{"formula": "AlZr3Ge2Te3", "sg": "Pmm2", "xc": "r2SCAN+rVV10", "modulus of elasticity in shear [GPa]": 64, "Young's modulus E [GPa]": 157}
{"formula": "Zr5Sb2", "sg": "Ibam", "xc": "r²SCAN", "volume per atom [Å^3/atom]": 22.7}